Computed values

1. B6 Ca1 [Pm-3m], (110) slab, 8.8-Å-thick slab: r2SCAN E<sub>surf</sub> 3.1 J/m^2
2. ZrSSe [P3m1], sheet, 1 layer: SCAN (remark: doubtful) ionization potential 6.1 eV
3. Ge1 Sb2 Sn1 Te5 [Cm], (010) slab, 12.2-Å-thick slab: HSE06 calculated E<sub>g</sub>^dir 0.992 eV
4. GaB2Al3N6 [P31m], Hg substituting for B, 16.7% Hg: PBEsol (remark: doubtful: the moment doesn't fit the electron count, so bands are partly filled on this k-mesh) cell spin magnetic moment 0.851 Bohr magnetons, maximum local spin moment 0.116 Bohr magnetons
5. B2 TaW, (110) slab, 4.6-Å-thick slab: WC near-Fermi-level density of states (DOS, window half-width ≈ 0.2 eV) 1.314 states/eV per atom
6. Ag1 Mg1 [Pm-3m], (110) slab, 11.4-Å-thick slab: PBE (remark: doubtful) near-Fermi-level density of states (DOS, window half-width ≈ 0.2 eV) 0.309 states/eV per atom
7. Mo1 Nb1 Se4 [P-6m2], Cl on the Se site (ClSe) (next to 3 Nb), 1 out of 16: PBEsol (remark: doubtful: it includes the strain energy of another functional's geometry) ΔE<sub>sub</sub> -1.1 eV
8. WGeSi [I4mm], (110) surface, 11.6 Å film: RPBE vacuum work function 4.4 eV
9. Si3GeSn2 [Imm2], (100) surface, 4.1 Å film, hydrogen-capped: LDA calculated E<sub>g</sub>^dir 1.315 eV
10. ferroelectric LiTaO3 [R3c], neutral O interstitial, 40-atom cell: PBEsol maximum host-atom displacement Δr<sub>max</sub> 0.756 Å
11. Ge2Si3 [C2/m], (001) surface, 16.0 Å film, hydrogen-capped: LDA calculated E<sub>g</sub>^dir 0.809 eV
12. θ-Al<sub>2</sub>O<sub>3</sub> [C2/m], (001) slab, 5.5-Å-thick slab: PBEsol E<sub>surf</sub> 1.2 J/m^2; vs lab value: Al2O3 (phase not stated): mean surface energy 0.905 J/m² (face)